First-principles data

[DFT-r2SCAN] NiCuTe (F-43m), (110) surface, 8.2 Å film: N(E) within ~0.2 eV of E_F = 0.484 states/eV per atom
[DFT-r2SCAN] Hf3Zr2TaN6 (P3m1): lattice parameter a = 3.122 Å, c lattice constant = 16.43 Å
[DFT-r2SCAN] hexagonal H6HfK2 (P-62m, no. 189), (10-10) surface plane, 21.7-Å-thick slab: conduction band minimum below the vacuum level = 0.32 eV
[DFT-r2SCAN] triclinic ordered Sn0.125Ge0.25Si0.625 (P1, no. 1): lattice parameter a = 3.982 Å, b lattice parameter = 6.905 Å, c lattice constant = 6.917 Å
[HSEsol+SOC] tetragonal Sb2SnSr2 (P4/mbm, no. 127), (100) surface plane, 16.4-Å-thick slab (remark: doubtful): N(E) within ~0.2 eV of E_F = 0.224 states/eV per atom
[r2SCAN+SOC] cubic CrMoNbTa (F-43m, no. 216), vanadium replacing Mo, 1 in every 8 substituted (remark: doubtful: it includes the strain energy of another functional's geometry): ΔE_sub = 0.31 eV
[vdW-DF-cx] tetragonal Br2Cl4NbRb2 (I4/mmm, no. 139): volume per atom = 28.0 Å3/atom
[WC] tetragonal Ga2SnTe (I-42d, no. 122) (remark: doubtful: it includes the strain energy of another functional's geometry): formation enthalpy = -0.13 eV per atom
[LAK] trigonal Ba2Br6Sr (P31m, no. 157), neutral Ba interstitial, 27-atom simulation cell, with respect to the elemental phases (remark: doubtful: it includes the strain energy of another functional's geometry): formation enthalpy = 2.92 eV
[DFT-PBEsol] Cu2HfS3 (P21/m) (remark: without LO-TO splitting): highest Γ-point phonon frequency = 405 cm^-1
[DFT-r2SCAN] orthorhombic AgAl4Co2Ni (Cmmm, no. 65), neutral antisite Ag on the Al sublattice, supercell of 32 atoms: N(E) within ~0.4 eV of E_F = 0.434 states/eV per atom
[DFT-HSE06] cubic AlRh7 (Fm-3m, no. 225), Cu replacing Rh (next to 2 Al and 10 Rh), 1 in every 28 substituted: N(E) within ~0.4 eV of E_F = 0.626 states/eV per atom
[PBEsol+SOC] cubic Cl2KTl (Fm-3m, no. 225): calculated band gap E_g = 3.53 eV
[DFT-HSE06] monoclinic Ni2Si4Ti3 (C2/m, no. 12) (remark: doubtful: it includes the strain energy of another functional's geometry): formation enthalpy = -0.74 eV per atom
[DFT-PBEsol] orthorhombic KLi2Sb (Pmmn, no. 59): v_t (polycrystal) = 2.081 km/s, θ_D from the mean sound velocity = 229.2 K
[DFT-r2SCAN] tetragonal Ba4In2O (I4_1/amd, no. 141), (001) surface plane, 15.2-Å-thick slab: vacuum work function = 2.54 eV
[DFT-HSE06] monoclinic AgGa2Sc8 (C2/m, no. 12) (remark: doubtful: it includes the strain energy of another functional's geometry): formation enthalpy = -0.27 eV per atom
[DFT-PBEsol] Al (I4/mmm), V substituting for Al, 1 in 36: ΔE_sub = -0.47 eV
[PET-OMat-S (machine-learned potential)] L12-ordered Fe3Pt, Co replacing Fe, 1 in every 24 substituted: ΔE_sub = -0.10 eV
[r2SCAN+D3(BJ)] Bi2Ge3O9 (P63/m), Ti substituting for Bi, 1 in 4: total magnetic moment per cell = 1 Bohr magnetons, maximum site-projected spin moment = 0.682 Bohr magnetons
[r2SCANh] TiHf2NbO8 (Cmmm), neutral O vacancy (next to 2 Hf and 1 Ti), 24-atom cell: calculated maximum gap around the Fermi energy = 2.387 eV, calculated HOMO-LUMO energy gap ΔE_HL = 0.977 eV, total magnetic moment per cell = 2 Bohr magnetons, maximum site-projected spin moment = 0.775 Bohr magnetons
[DFT-HSE06] Al4PAs3 (Pm), neutral As vacancy (site 3 of 3), 32-atom cell, from the pure elements: formation enthalpy = 4.57 eV
[AK13] monoclinic AlN7Sc5Y (Cm, no. 8), neutral Sc vacancy (site 3 of 5), supercell of 42 atoms (remark: doubtful: the moment doesn't fit the electron count, so bands are partly filled on this k-mesh): calculated maximum gap around the Fermi energy = 0.875 eV, calculated HOMO-LUMO energy gap ΔE_HL = 0.000 eV
[DFT-HSE06] cubic ordered ZnS0.25Se0.75 (P-43m, no. 215), As replacing S, 1 in every 4 substituted (remark: doubtful: it includes the strain energy of another functional's geometry): ΔE_sub = 2.76 eV